Q: What does DFT-r2SCAN give for ordered Sn0.5Si1.5GeC (space group P3m1) (remark: doubtful)?
A: The density of states within about 0.4 eV of the Fermi energy is 0.093 states/eV per atom.